DFT results

BiTmO₃ in No. 148 by DFT-r2SCAN → formation enthalpy -2.55 eV/atom